{"formula": "rearranged form of fluorinated α-Al2O3(1-102), with terminal F and bridging F, after replacing 4.9 O per nm² by 2 F each", "case": "surface unit cell of 1.22 nm²", "xc": "r2SCAN+rVV10", "remark": "a rebuilt layer, which a real surface needn't reach; from a provisional projection", "mean ICOHP of the intact back bonds to F before the modification (lifted surface Al bonded to 3 F of the added atoms) [eV]": -5.14, "mean ICOHP of the intact back bonds to F after the modification (lifted surface Al bonded to 3 F of the added atoms) [eV]": -4.31}